DFT results

r2SCAN with independent particles and HSE06's gap gives HfBa₂SbO₆ [Cmmm, orthorhombic] (gap: HSE06, wavelength: 589, thickness: 500) a polarization-dependent absorption edge shift of 0.02 eV, an absorption coefficient at 589 nm of 0.00 per μm, a maximum theoretical power conversion efficiency (PCE) of a solar absorber layer 500 nm thick of 7.4 % and an IPA optical dielectric constant of 4.71.

As measured, WS2 (R3m) has a density of 7.73 g/cm³ (3R). r2SCAN+D4 predicts that rhombohedral tungsten disulfide has a theoretical density of 7.53 g/cc and an energy relative to competing phases of -920 meV/atom.

r2SCAN, of the electrons alone gives BeLi₂Se₂ [P4̄m2, tetragonal] a birefringence of 0.064 and a n of 2.325.

DFT (r2SCAN) gives HgCa₃N [Pm3̄m, cubic] a theoretical density of 4.79 g/cc, a cohesive energy of 3.07 eV/atom and a Fermi-level density of states of 0.51 per eV per atom.

r2SCAN+rVV10 gives BeSrSi [P6₃/mmc, hexagonal] a mean atomic volume of 21.4 Å3/atom.

r2SCAN+rVV10 with independent particles and r2SCAN+rVV10's gap predicts that SnCaBa [Pnma, orthorhombic] (gap: own, wavelength: 589, thickness: 500) has an IPA optical dielectric constant of 15.27.

DFT (r2SCAN) gives Cs2Rb2(N3)3Br [Pn-3] a total magnetic moment per atom of 0.00 μB per atom.

DFT (r2SCAN) gives AuBa₂Li [Amm2, orthorhombic] a total magnetic moment per atom of 0.00 μB per atom.

r2SCAN, for the best-conducting or the mean polarisation predicts that SrPb2Sn [P3m1] (remark: above a zero of ε1 at 0.38 eV that is too damped to count) has an energy of the lowest-lying plasmon mode for the most conducting or the mean polarization of 12.23 eV.

DFT (r2SCAN) gives AgCsBr₂ [Cmcm, orthorhombic] a total magnetic moment per atom of 0.00 μB per atom.

hybrid DFT (HSE06) predicts that BaSi₂B₂O₈ [P321, trigonal] has a calculated lowest direct bandgap of 7.24 eV.

r2SCAN+rVV10 gives In₅P₃S₂Br₂ [Imm2, orthorhombic] a conduction-band density of states effective mass of 0.19 m_e, an electron effective mass in the lightest direction of 0.16 m_e, a maximum directional electron effective mass of 0.26 m_e, an interband spacing to the next-higher band at the electron band edge of 1.05 eV, a hole DOS mass of 1.00 m_e and a smallest principal effective mass of holes of 0.17 m_e.